PBEsol run on CrCo4Rh2Pd (P-4m2), on the lattice of CrIr4Rh2Pd (remark: doubtful) finished: magnetic moment = 0.7 μB/atom
HSE06 run on PtCoNb₆ (Pm3̄) (remark: doubtful: it includes the strain energy of another functional's geometry) finished: formation energy = -0.3 eV/atom
HSE06 run on NiLaO₂ (P4/mmm), +1.6% axial strain in the [001] direction finished: calculated band gap = 0.0 eV
PBEsol run on SnNa₂Te₃ (Cmc2₁) (remark: doubtful) finished: hole mass (harmonic mean over directions) = 0.365 m_e
LDA run on SnAl₂Fe₃ (P3̄m1) finished: density of states within about 0.2 eV of the Fermi level = 1.020 states/eV per atom, spin polarisation near the Fermi level = -43.91 %, shear modulus (Hill average) = 108.9 GPa, Young's modulus (Hill average) = 276.7 GPa, elastic constant C11 = 360.8 GPa, elastic constant C12 = 129.9 GPa
PBEsol run on AuLiRb₂H₆ (I4/mmm), -1% axial strain in the [100] direction finished: volume = 15 Å³/atom
PBEsol run on thallium(I) orthovanadate (Tl₃VO₄) (Imm2) finished: lattice constant a = 5.852 Å, lattice constant b = 8.158 Å, lattice constant c = 6.390 Å, density = 7.926 g/cm³, mean distance to the nearest neighbour = 2.007 Å
PET-MAD-S 1.6 (machine-learned potential) run on V2ZrTaW4Si4 (Amm2) finished: formation energy = -0.4 eV/atom
SevenNet-l3i5 (machine-learned potential) run on AlNbO4 (P21212) finished: shear modulus (Hill average) = 88.99 GPa, Young's modulus (Hill average) = 231.7 GPa, Poisson's ratio (Hill average) = 0.302, longitudinal speed of sound in a polycrystal = 8.066 km/s, transverse speed of sound in a polycrystal = 4.296 km/s, elastic Debye temperature = 651.5 K
PBEsol run on Ga₂In₂Au₇ (C2/m), -1% biaxial strain parallel to (001) finished: longest distance from Ga to its first shell of neighbours = 2.716 Å, strain normal to the (001) plane = 1.573 %
MGGAC run on BiInRb₂Br₆ (Fm3̄m) finished: calculated smallest direct gap = 1.145 eV
PBEsol run on GaCr (Pm3̄m), -1.6% axial strain in the [111] direction finished: density of states within about 0.4 eV of the Fermi level = 0.938 states/eV per atom, largest spin moment on one atom = 2.567 μB, energy relative to the unstrained cell = 2.359 meV/atom, uniaxial stress, positive in tension = -3.434 GPa
HSE06+D3(BJ) run on C8H2Cl4O4 (C2/m) finished: calculated smallest direct gap = 4.594 eV
r2SCAN run on Cu₄Ni₃Ir (Cmm2) finished: density = 11.18 g/cm³, mean distance to the nearest neighbour = 2.497 Å, lattice constant a = 5.087 Å, lattice constant b = 7.124 Å, lattice constant c = 5.100 Å, mean distance from the Ir site to its 12 nearest neighbours = 2.546 Å
rev-vdW-DF2 run on TiSOCl6 (P-1) finished: volume = 24 Å³/atom
WC run on GaZn₂LiS₄ (I4̄2m) finished: hole mass (harmonic mean over directions) = 0.514 m_e